With HSE06@PBE, we obtain for SiC (space group P3m1) (-1.2% biaxial strain in the (10-10) plane) a computed electronic band gap of 2.59 eV. As measured, unstrained SiC (phase not stated) has a band gap of 3.0 eV (298 K).